Task: estimate the r²SCAN result for the (11-20) ordered In0.5Al0.5P0.5Sb0.5 surface (R3m) (6.4 Å thick film).
Answer: IP 5.31 eV

Q: What does r²SCAN+D3(BJ) give for the (11-20) 2H-ScCuO2 surface (8.1 Å thick film)?
A: The IP is 4.17 eV.

Task: estimate the GGA-PBEsol result for the (100) ordered Ga0.5Al0.5P surface (Pmn21) (7.7 Å thick film).
Answer: IP 5.72 eV

Q: What does rev-vdW-DF2 give for a sheet of BN (P-6m2) (1 layer)?
A: The IP is 5.97 eV.

Task: estimate the DFT-LDA result for the (001) ordered Ge0.4Si0.6 surface (C2/m) (film thickness: 10.6 Å, termination: H).
Answer: IP 4.77 eV

Task: estimate the DFT-LDA result for a sheet of alpha-SnO (P4/nmm) (1 layer).
Answer: IP 5.47 eV
In experiments on SnO (P4/nmm), the ionisation energy is 4.65 eV (film, p-type, measured in air, photoelectron spectroscopy in air).

Task: estimate the GGA-PBE result for the (100) HfGeO4 surface (Cmmm) (9.8 Å thick film).
Answer: IP 7.67 eV

Task: estimate the HSE06@PBE result for the (010) In2AlP3 surface (Imm2) (18.2 Å thick film).
Answer: IP 5.70 eV

Task: estimate the rVV10 result for the (11-20) ordered Sn0.25Si0.75 surface (R3m) (film thickness: 10.2 Å, termination: H).
Answer: IP 4.77 eV

Task: estimate the GGA-PBE result for the (11-20) InGaNSb surface (P3m1) (7.7 Å thick film).
Answer: IP 4.45 eV

Task: estimate the GGA-PBEsol result for an isolated sheet of alpha-MoO3 (Pnma) (1-layer).
Answer: IP 8.12 eV
In the lab, MoO3 (Pnma) shows an ionisation energy of 9.5 eV.

Task: estimate the GGA-PBEsol result for the (001) InScO3 surface (C2/m) (13.1 Å thick film).
Answer: IP 6.50 eV